Calculated properties

crystal  space group  theory  remark  heat of formation [eV per atom]
InB2N3  P63/m  HSE  doubtful: it includes the strain energy of another functional's geometry  -0.53
bismuth selenide bromide  P63mc  PET-OMAD-S+D3(BJ) (machine-learned potential)  -  -0.66